Calculated properties

Crystal  Symmetry  System  Theory  Result
Li₃Zn₄SbS₈(112) slab  P-4, No. 81  -  r2SCAN meta-GGA  surface energy per unit area 0.51 J/m^2
Ho₂ZrRe₂Si₃  Cmcm, No. 63  -  r2SCAN meta-GGA  calculated density 9.83 g cm⁻³; ΔE vs. competing phases 98 meV per atom; electronic density of states at the Fermi level N(EF) 0.48 per eV per atom
VAsO₃  Pnma, No. 62  -  r2SCAN+U  mean atomic volume 10.9 A^3/atom
CaV₂O₆  C2/m, No. 12  -  r2SCAN meta-GGA  average surface energy of the equilibrium crystal shape 0.50 J/m^2; surface area fraction of the dominant form on the equilibrium crystal shape 52 %; ECS flatness 1.01; elongation of the Wulff shape 1.37; particle sphericity from the Wulff construction 0.84; formation energy E_f of 5 nm NPs -2.754 eV atom⁻¹
Fe₇CrMo₁₂O₄₈  P1, No. 1  -  r2SCAN+U  calculated density 3.55 g cm⁻³; ΔE vs. competing phases 0 meV per atom
Ta₂Nb₃Ni₁₇TlSb₂  P4/mmm, No. 123  -  r2SCAN meta-GGA  ECS flatness 6.92; formation energy E_f of 5 nm NPs -0.127 eV atom⁻¹
BaY₂F₈  C2/m, No. 12  -  r2SCAN meta-GGA  formation energy per atom -4.43 eV atom⁻¹
LuTa₃O₉  P2₁/m, No. 11  -  HSE06 hybrid DFT  calculated Eg 4.98 eV
Sr₂WO₅  Pnma, No. 62  -  r2SCAN meta-GGA  separation between the self-trapped electron level and the bottom of the conduction band 1.14 eV; electron self-trapping energy 0.45 eV
InSe  R3m  -  HSE06+D3  mean atomic volume 28.1 A^3/atom
Mg9Zn3As4Te6  P3m1  (0001) surface  r2SCAN+rVV10  surface energy per unit area 0.71 J/m^2
TlLa15In15IrO48  P1  -  r2SCANh  net spin moment 0.00 μ_B/atom